First-principles data

The removal of one surface atom as H2O(g) on reorganized amorphous SiO₂ surface with OH termination after HCl adsorption to a coverage of 5.5 nm⁻² (1.45 nm² surface cell) was studied in HSE06//r²SCAN+rVV10 (remark: not checked against measurements; a rebuilt layer, which a real surface needn't reach; an upper bound; one patch of a glass that a learned potential made), where its ΔE_rem (minimum over sites found, any ligands supplied by the surface) equals 0.67 eV.
Within PBEsol ΔSCF on r²SCAN+rVV10 geometries, a surface N atom (bonded to H and 2 Si; donating an H bond to O; 2.5 Å below the adsorbate-free surface's top heavy atom) beside reacted H2O (split into OH (on Si) and H (on N)) on amorphous Si3N4 with 4.3 F and 4.3 NH per nm² (surface concentration Γ = 0.86 nm⁻²) (remark: its lab check passed, but had no case like this; one small patch, and a learned potential made the glass; the surface is metastable, as it has a lower form; other products may be lower) is found to have a binding energy E_b of the nitrogen 1s level with respect to the vacuum level of the surface without adsorbates (calibrated to one measured line) of 402.97 eV and a N 1s binding energy shift relative to the substrate peak of 0.03 eV.
the dipolar dissociation (DD) channel e + Mo(CF₃)F₅ → F⁻ + [Mo(CF₃)F₄]⁺ + e (gas phase, rearranged cation) was studied in PBE0-D3(BJ)//ωB97X-D3(BJ) (remark: not checked against measurements), where its E_th (thermochemical, 0 K) equals 9.31 eV.
C interstitial inside the layer of free-standing monolayer 2H-MoS₂ was studied in DFT-HSE06 (remark: the same atoms are lower as another defect; such sites, shapes and spins missed their lab check), where its net magnetic moment from spin at q = 0 equals 0.0 Bohr magnetons, its nearest-neighbor C–Mo distance in charge state 0 equals 2.01 Å, its Bader (QTAIM) charge of the C atom, q = 0 equals -0.61 e, its net magnetic moment from spin at q = -1 equals 1 Bohr magnetons, its nearest-neighbor C–S distance in charge state -1 equals 1.71 Å and its Bader (QTAIM) charge of the C atom, q = -1 equals -0.73 e.
Within HSE06 ΔSCF, an As atom (bonded to 2 Ga at 2.40 to 2.50 Å and 2 In at 2.64 to 2.72 Å; 3.2 Å from the defect's centre; 4.0 Å into the In0.5Ga0.5As from the interface) at O on As's site with added H (charge +2; 3.0 Å into the In0.5Ga0.5As from the interface) in a stack of Al₂O₃/As-terminated In₀.₅Ga₀.₅As(001) (remark: atoms' shifts narrowly missed their lab check; one small model of the interface; the alloy is an ordered stand-in) is found to have an As 3d core-level shift relative to the mean binding energy inside defect-free In₀.₅Ga₀.₅As of 0.56 eV.
The reaction PHC(CH3)3* → PC(CH3)3* + H* (decomposition of an adsorbed fragment; the group's H moves to a surface Si atom that is three or more bonds from its site, and its P atom bonds to a surface Si atom that is two bonds from its site) at the two atoms of one dimer (Si-PHC(CH3)3 and Si-H) on Si(001)-(2×1), bare except at the reaction site (2.36 nm² surface cell) was studied in r²SCAN+rVV10, where its zero-point correction to the activation barrier equals -0.09 eV and its zero-point energy correction to the reaction energy equals -0.01 eV.
The 24 Ga atoms in amorphous InGaZnO4 of low density (4.75 g/cm³) (defect-free, quenched sample 7) was studied in HSE06 on r²SCAN geometries (remark: such values missed their lab check; a learned potential made the glass), where its avg. ⁷¹Ga QCC magnitude (C_Q, all sites) equals 17.7 MHz, its mean gallium-71 quadrupolar coupling magnitude C_Q for the 18 atoms with 4 oxygen nearest neighbours equals 18.2 MHz and its mean gallium-71 quadrupolar coupling magnitude C_Q for the 6 atoms with 5 oxygen nearest neighbours equals 16.1 MHz.
Bis(cyclopentadienyl)ruthenium adsorbed on a full inhibitor layer of (dimethylamino)trimethylsilane (bound by SiMe3(NMe2) → SiC5H14N* + ½ H2; 1.9 per nm²) on bare Ru(0001) (1.57 nm² cell) was studied in rev-vdW-DF2//r²SCAN+rVV10 (remark: not checked against measurements), where its E_ads of the molecule (negative = bound) equals -0.48 eV.
the gas-phase reaction MoH2Cp2 + HOSiH2OSiH2OH → MoH(OSiH2OSiH2OH)Cp2 + H2 (second reactant: a molecular model of a pair of neighbouring silanols; surface modeled: silica) was studied in PW6B95-D3(BJ)//ωB97X-D3(BJ) (remark: not checked against measurements; a proton relay through the neighboring OH wasn't searched, and can be far lower), where its 298 K activation enthalpy for the singlet channel measured from the separated-reactant asymptote equals 140.0 kJ mol⁻¹.
An In atom (neighbours O at 2.10, 2.13, 2.13, 2.17 and 2.19 Å; nearest metal Ga at 2.98 Å; 2.29 Å from the defect) at an O vacancy (charge +2; the missing O was bonded to 1 In, 1 Ga and 1 Zn; nearest metals In at 2.3 Å, Zn at 2.5 Å, Ga at 2.7 Å, In at 3.4 Å and In at 3.5 Å) in amorphous In-Ga-Zn oxide (In:Ga:Zn = 1:1:4) was studied in HSE06 on r²SCAN geometries (remark: such values missed their lab check, which had only other elements; a learned potential made the glass), where its C_Q(¹¹⁵In) equals 329 MHz and its asymmetry parameter η of the electric field gradient tensor equals 0.12.
(cyclopentadienyl)tris(dimethylamido)hafnium adsorbed on a full inhibitor layer of acetic acid (bound by AcOH → C2H3O2* + ½ H2; 7.4 per nm²) on clean (110) facet of W (A = 1.48 nm², P = 10 Pa) was studied in transition-state theory on optB88-vdW//r²SCAN+rVV10 (remark: not checked against measurements; with estimated vibrations), where its log10 θ_eq of the intact molecule at 250 °C, neglecting reactions equals -8.6.
Within transition-state theory on rev-vdW-DF2//r²SCAN+rVV10, the reaction N-H* + butanal → N-(butanal·H)* on AlN(0001) with 3/4 ML NH₂ and 1/4 ML NH₃ on the top-layer Al atoms (A = 1.00 nm², P = 10 Pa) (remark: this method missed its lab check on sticking probabilities; a lower, reacted state exists; the polar slab has an unscreened field) is found to have an Arrhenius E_a of the reaction from the adsorbed state at 250 °C of 0.69 eV, a log10 of the rate constant from the adsorbed state in s⁻¹ at 250 °C of 4.0, a log k_b (base 10, backward reaction, s⁻¹) at 250 °C of 12.3 and a base-10 logarithm of the per-site forward rate in s⁻¹ at 250 °C, assuming no reverse reaction of -4.9.
the reaction CHCHCCHO* → CHCHCCO* + H* on Ir(111) was studied in harmonic transition-state theory on RPBE//rev-vdW-DF2, where its log10 of the forward rate constant in s⁻¹ at 200 °C equals 9.8, its log10 of the forward rate constant in s⁻¹ at 300 °C equals 10.5, its log10 of the forward rate constant in s⁻¹ at 400 °C equals 11.1 and its base-10 logarithm of the per-site reverse rate constant in s⁻¹ at 300 °C and unit coverages equals 6.8.
the Mo–Re pair (neutral atoms, isolated) (lowest electronic state found, positive when Re carries the partial positive charge) was studied in scalar-relativistic r²SCAN, where its net electric dipole at a pair distance of 0.35 Å equals -0.41 D, its net electric dipole at a pair distance of 0.4 Å equals -1.34 D, its net electric dipole at a pair distance of 0.45 Å equals 0.30 D, its net electric dipole at a pair distance of 0.5 Å equals -0.25 D, its net electric dipole at a pair distance of 0.6 Å equals -3.50 D and its net electric dipole at a pair distance of 0.7 Å equals -4.29 D.
Within DFT-PBEsol, Hf₀.₅Zr₀.₅O₂ in the tetragonal P42/nmc structure with Gd replacing 12.5% of the cations, charge-balanced by vacancies on 3.12% of the O sites (lattice-matched to the polar phase's (001) plane under -2% biaxial strain, own minimum-energy orientation, cation disorder from a single Hf₁₄Zr₁₄Gd₄O₆₂ SQS) (remark: not checked against measurements; the tetragonal cell is distorted, and is tetragonal only on average; nearer to cubic than to tetragonal) is found to have an orientationally averaged ε_∞ of 5.24.
Within r²SCAN-D4/SMD//B3LYP-D4 with no outer waters and a literature proton hydration energy, the aqueous equilibrium [Cr(C2H3N3)(H2O)5]³⁺ ⇌ [Cr(C2H3N3)(OH)(H2O)4]²⁺ + H⁺ (ligand, in any protonation state: 1,2,4-triazole) (remark: the same calculation in ωB97M-V/SMD missed its lab check; the method's mean absolute error on like measurements is 4.0 log units) is found to have an ionisation constant pKa at 25 °C of -4.5.